Formula; Case; Theory; Total intrinsic atomic orbital (IAO) charge on the outer waters [e]
aqueous [In(SO4)2(H2O)4]⁻; "octahedral, singlet, ligand bound by 2 sulfuryl O; ligand, in any protonation state: sulfate"; ωB97M-V/SMD//B3LYP-D4 with 12 explicit outer waters; -0.05